First-principles data

TaSeS in R3m, 4 + 4 superlattice | PBE+D3(BJ) | density of states within about 0.4 eV of the Fermi energy: 0.529 states/eV per atom